Computed values

Fr2Cs3RbH6 (space group Cm, monoclinic); TASK (remark: doubtful); hole mass (harmonic mean over directions) 0.951 m_e
GePb2Te3 (space group P-3m1, trigonal); HLE17 (remark: doubtful); hole mass (harmonic mean over directions) 0.145 m_e
Pb2NiF6 (space group P-3, trigonal); rVV10+SOC; hole mass (harmonic mean over directions) 4.738 m_e; largest spin moment on one atom 1.670 μB; largest orbital moment on one atom, in size 0.147 μB
Y5LiS8 (space group I-4); DFT (r2SCAN); hole mass (harmonic mean over directions) 0.626 m_e; highest zone-centre vibration of the computed cell 321.6 cm⁻¹
Pb5Hg2S6Se (space group Imm2, orthorhombic); DFT (r2SCAN); hole mass (harmonic mean over directions) 0.884 m_e
Ba2AuN (space group R3m, rhombohedral); DFT (r2SCAN); hole mass (harmonic mean over directions) 1.202 m_e
CdAg2TiS4 (space group I-4, tetragonal); OFR2; hole mass (harmonic mean over directions) 0.941 m_e
Ca6ZrO8 (space group Fm-3m, cubic); DFT (r2SCAN) (remark: doubtful); hole mass (harmonic mean over directions) 1.454 m_e
Ca2MgPAs (space group Cmc21, orthorhombic); DFT (r2SCAN); hole mass (harmonic mean over directions) 1.224 m_e
KAgZn3SO3 (space group Cm, monoclinic); SOGGA (remark: doubtful); hole mass (harmonic mean over directions) 0.520 m_e
Cs2Na2Mg4As3P (space group I4mm, tetragonal); SCAN+rVV10; hole mass (harmonic mean over directions) 0.660 m_e; energy of mixing from CsNaMg2P2 and CsNaMg2As2 in the P4mm structure 6.003 meV/atom
GaPS2Se2 (space group C2, monoclinic); DFT (LDA); hole mass (harmonic mean over directions) 0.533 m_e; shear modulus (Hill average) 18.17 GPa; Young's modulus (Hill average) 45.07 GPa; Poisson's ratio (Hill average) 0.240; longitudinal speed of sound in a polycrystal 3.669 km/s